DFT results

A Zn atom (with a share of the trapped electrons; neighbours O at 1.91 and 1.93 Å; nearest metal In at 2.62 Å; 4.95 Å from the defect) at interstitial H (charge -1; as a hydroxyl; nearest metals In at 2.6 Å, Zn at 2.6 Å, Ga at 2.7 Å, Ga at 2.8 Å and In at 3.0 Å) in amorphous InGaZnO4 (a-InGaZnO4) was studied in r2SCAN ΔSCF (remark: not checked against measurements; a learned potential made the glass; metals trap two of the electrons, and in HSE06 such forms are almost never as stable as charge +1; includes a lasting rearrangement of the glass; without the cell's charged background, about 0.2 eV higher per unit of positive charge), where its Zn 2p BE shift vs. mean Zn BE of the defect-free film equals 0.25 eV.